Simulation summary

Formula & Space group & Method & 450 nm reflectance [%] & 550 nm reflectance [%] & 633 nm reflectance [%] & 650 nm reflectance [%] \\
\hline
Ir2Ga & P2/m & DFT-r2SCAN & 55 & 59 & 61 & 62 \\
La5AuGa4 & P4/mmm & DFT-r2SCAN & 61 & 62 & 61 & 62 \\
Sr2Pd2ZnGa & Ibam & DFT-r2SCAN & 49 & 62 & 66 & 67 \\
Sc2PtCu & Fm-3m & DFT-r2SCAN & 22 & 35 & 49 & 53 \\
ScZr2Sb & Cmcm & DFT-r2SCAN & 45 & 47 & 46 & 48 \\
Fe3Ni & Pm-3n & DFT-r2SCAN & 60 & 60 & 63 & 64 \\
AgGa3 & Pmm2 & DFT-r2SCAN & 83 & 83 & 80 & 80 \\
cementite (Fe3C) & Pnma & DFT-r2SCAN & 54 & 57 & 60 & 60 \\
Y2Mg & P4/mmm & DFT-r2SCAN & 56 & 49 & 47 & 48 \\
Y4InSnC2 & P-6m2 & DFT-r2SCAN & 39 & 46 & 52 & 53 \\
Yb & P6_3/mmc & DFT-r2SCAN & 61 & 59 & 56 & 56 \\
Ca4MgIr & C2/c & DFT-r2SCAN & 46 & 57 & 65 & 66 \\